Calculated properties

| Crystal | Space group | System | Functional | Volume [Å³ per atom] |
|---|---|---|---|---|
| Ca$_2$LaCuSe$_4$ | Cmmm, no. 65 | - | HSE06 | 25.5 |
| Ga$_2$TeS | P$\bar{3}$m1, no. 164 | uniaxially strained by +0.8% along [1$\bar{1}$00] | r²SCAN+D3(BJ) | 25.9 |